{"compound": "F-terminated amorphous HfO2 (6.7 F nm⁻²)", "system": "Cl atom (bonded to 2 F, and to O of the surface) of intact adsorbed ClF3, adsorbed at a surface density of 0.84 × 10¹⁴ per cm²", "method": "r²SCAN ΔSCF on r²SCAN+rVV10 geometries", "remark": "not checked against measurements; one small patch, and a learned potential made the glass; the surface is metastable, as it has a lower form; partly dissociated, with a bond stretched by over 18%; at best metastable, as a reacted form is lower", "initial-state part of the Cl 2p3/2 shift (relative to Cl bonded to 3 F in gaseous ClF3) [eV]": -0.56}
{"compound": "pristine W(110)", "system": "Cl atom (bonded to Si; one of 2 alike) of intact adsorbed Si2Cl6, adsorbed at a surface density of 0.88 × 10¹⁴ per cm²", "method": "r²SCAN ΔSCF on r²SCAN+rVV10 geometries", "remark": "not checked against measurements; at best metastable, as a reacted form is lower", "initial-state part of the Cl 2p3/2 shift (relative to Cl bonded to Si in gaseous Si2Cl6, after adding the adsorbate-free surface's work function) [eV]": 1.22}
{"compound": "bare Al(111)", "system": "Cl atom (bonded to Ta; Cl-Ta 2.37 Å) of intact adsorbed TaCl5, coverage 0.91 per nm²", "method": "r²SCAN ΔSCF on r²SCAN+rVV10 geometries", "remark": "not checked against measurements", "initial-state part of the Cl 2p3/2 shift (relative to Cl bonded to Ta in gaseous TaCl5, a mean over 5 such atoms, after adding the adsorbate-free surface's work function) [eV]": -2.41}
{"compound": "TiN(111), with a full layer of NH in the places of the next N", "system": "Cl atom (in BCl2; bonded to B; accepting 2 H bonds from N; one of 2 alike) of the adsorbed product of the step N-H* + BCl3 → N-BCl2* + HCl, coverage 1.08 per nm²", "method": "r²SCAN ΔSCF on r²SCAN+rVV10 geometries", "remark": "not checked against measurements; an idealized termination; the product may have lower forms", "initial-state part of the Cl 2p3/2 shift (relative to Cl bonded to B in gaseous BCl3, after adding the adsorbate-free surface's work function) [eV]": -2.04}